{"formula": "B4Mn", "sg": "Pnnm", "xc": "rVV10", "magnetic moment [μB per atom]": 0.11}
{"formula": "Cd4Pb2Se3STe2", "sg": "C2", "xc": "HSE06", "calculated smallest direct gap [eV]": 1.810}
{"formula": "CaZnGe", "sg": "P63mc", "case": "at 0.5 GPa", "xc": "SevenNet-l3i5 (machine-learned potential)", "remark": "doubtful: it relaxed to a cell whose proportions differ from the given one's by over 8%", "lowest optical phonon at the zone centre (negative if imaginary) [cm⁻¹]": 46.97}
{"formula": "ordered Mg0.5Hg0.5S", "sg": "P-4m2", "case": "-2% [100] uniaxial strain", "xc": "revM06", "calculated band gap [eV]": 3.54}
{"formula": "GeNbRu2", "sg": "Fm-3m", "xc": "HSE06", "calculated band gap [eV]": 0.00}
{"formula": "RbScTe2", "sg": "P63/mmc", "xc": "PBEsol", "hole mass (harmonic mean over directions) [m_e]": 0.312, "shear modulus (Hill average) [GPa]": 18.83, "Young's modulus (Hill average) [GPa]": 47.34, "elastic constant C11 [GPa]": 54.92, "elastic constant C12 [GPa]": 21.00}
{"formula": "Al3PTe2", "sg": "I4/mmm", "xc": "TM", "formation energy [eV per atom]": -0.19}
{"formula": "La2Ni2PSi", "sg": "P-6m2", "xc": "r2SCAN", "formation energy [eV per atom]": -1.00}
{"formula": "Mn3O8V2", "sg": "P-1", "xc": "MS0", "remark": "doubtful: it includes the strain energy of another functional's geometry", "formation energy [eV per atom]": -2.23}
{"formula": "BaK2O4Pt", "sg": "I-4m2", "xc": "HSE06", "remark": "doubtful", "calculated band gap [eV]": 0.46}
{"formula": "Ag2BGaS4", "sg": "I-4", "xc": "PBEsol", "mean electronic relative permittivity": 7.854, "long-wavelength refractive index (mean over directions)": 2.803, "birefringence (extraordinary less ordinary index)": -0.076}
{"formula": "Ba2F5Fr", "sg": "I4/mmm", "xc": "HSE06", "remark": "doubtful", "hole mass (harmonic mean over directions) [m_e]": 1.320}